First-principles data

Crystal	Space group	Case	measured	Theory	Remark	Surface energy [J/m²]
Hg$_{2}$ZnTe$_{3}$(010) surface	No. 44	6.9 Å thin film	-	Stillinger-Weber (force field)	-	0.44
lacunar spinel V$_{4}$GaS$_{8}$(001) surface	No. 216	9.8 Å thin film	-	MACE-MPA-0 (machine-learned potential)	-	0.29
TaC	F-43m	(110) surface, 6.8 Å film	TaC (phase not stated): mean surface energy 1.29 J/m² (1373 K)	r2SCAN	-	2.31
Sr2CuO3	Immm	(001) surface, 18.8 Å film	-	PBE	doubtful: it includes the strain energy of another functional's geometry	0.54
CoAg(10$\bar{1}$0) surface	No. 194	9.2 Å thin film	-	PET-OMat-S (machine-learned potential)	doubtful	0.67
Au3Mg2	P-3m1	(0001) surface, 5.6 Å film	-	CHGNet 0.3.0 (machine-learned potential)	-	0.16
TaMoCN(11$\bar{2}$0) surface	No. 156	4.4 Å thin film	-	r2SCAN	-	2.92
SiC(10$\bar{1}$0) surface	No. 194	7.5 Å thin film	SiC (hexagonal, P63mc): mean surface energy 3 J/m²	MACE-MPA-0 (machine-learned potential)	-	1.65
VW(100) surface	No. 65	9.3 Å thin film	-	PET-OMAD-S (machine-learned potential)	-	3.60
ordered In$_{0.75}$Ga$_{0.25}$N(010) surface	No. 8	8.6 Å thin film	-	PBEsol+D3(BJ)	doubtful: it includes the strain energy of another functional's geometry	1.81
wurtzite CdTe(10$\bar{1}$0) surface	No. 186	8.1 Å thin film	-	PBE	-	0.17
GeSiN$_{2}$O(100) surface	No. 4	14.4 Å thin film	-	SevenNet-l3i5 (machine-learned potential)	-	1.66
V$_{2}$CSi(11$\bar{2}$0) surface	No. 166	8.6 Å thin film	-	PET-OMAD-S (machine-learned potential)	-	2.75
BiS$_{2}$(001) surface	No. 12	22.0 Å thin film	-	PBE	-	0.09
FeCoNi(11$\bar{2}$0) surface	No. 156	8.0 Å thin film	-	PET-OMat-S (machine-learned potential)	-	2.20
Hf$_{2}$MnCo(110) surface	No. 123	8.8 Å thin film	-	PBE	doubtful: it includes the strain energy of another functional's geometry	2.22